| formula | symmetry | case | method | remark | energy of formation [eV] |
|---|---|---|---|---|---|
| FeMn<sub>2</sub>S<sub>4</sub> | Cm, no. 8 | point defect Fe<sub>Mn</sub><sup>×</sup> (4-fold site), 28-site supercell, all Δμ = 0 relative to the elemental phases | r2SCAN meta-GGA | doubtful: it includes the strain energy of another functional's geometry | 0.94 |
| MgAgF<sub>4</sub> | P2<sub>1</sub>/c, no. 14 | point defect V<sub>F</sub><sup>×</sup> (3-fold site), 24-site supercell, all Δμ = 0 relative to the elemental phases | rev-vdW-DF2 | doubtful: it includes the strain energy of another functional's geometry | 1.91 |
| Rh<sub>5</sub>Pt | P-62m, no. 189 | point defect V<sub>Rh</sub><sup>×</sup> (next to 2 Pt and 10 Rh), 36-site supercell, μ_Rh at the Rh-rich limit | PET-OMat-S (machine-learned potential) | - | 1.31 |
| MgIr<sub>3</sub> | I4/mmm, no. 139 | point defect V<sub>Ir</sub><sup>×</sup> (site 1 of 2), 32-site supercell, μ_Ir at the Ir-rich limit | DFT (PBEsol) | - | 2.26 |
| BaAu2O2 | I41/amd | neutral H interstitial, 30-atom cell, from the pure elements | r2SCAN meta-GGA | - | 0.76 |
| MgIn<sub>2</sub>HfO<sub>6</sub> | R3, no. 146 | point defect V<sub>Mg</sub><sup>×</sup>, 40-site supercell, all Δμ = 0 relative to the elemental phases | optB86b-vdW | doubtful: it includes the strain energy of another functional's geometry | 9.61 |
| Ga8P7As | Cm | neutral Ga vacancy (site 3 of 8), 32-atom cell, from the pure elements | AM05 | doubtful: it includes the strain energy of another functional's geometry | 4.29 |
| LaCo<sub>2</sub>BP | I4mm, no. 107 | point defect V<sub>La</sub><sup>×</sup>, 25-site supercell, all Δμ = 0 relative to the elemental phases | DFT (PBEsol) | - | 3.75 |
| CaNiGa4 | Pmma | neutral Ga vacancy (next to 2 Ni), 24-atom cell, from the pure elements | r2SCAN meta-GGA | doubtful: it includes the strain energy of another functional's geometry | 0.48 |
| ZrPtS3Te | P3m1 | neutral Zr vacancy, 24-atom cell, from the pure elements | HSE06 hybrid DFT | doubtful: it includes the strain energy of another functional's geometry | 9.09 |
| Li<sub>2</sub>BF<sub>5</sub> | I4<sub>1</sub>/amd, no. 141 | point defect V<sub>F</sub><sup>×</sup> (4-fold site), 32-site supercell, all Δμ = 0 relative to the elemental phases | DFT-LDA | doubtful: it includes the strain energy of another functional's geometry | 7.20 |
| ScAg<sub>2</sub>Zn | P4mm, no. 99 | point defect V<sub>Sc</sub><sup>×</sup>, 32-site supercell, all Δμ = 0 relative to the elemental phases | r2SCAN meta-GGA | - | 1.86 |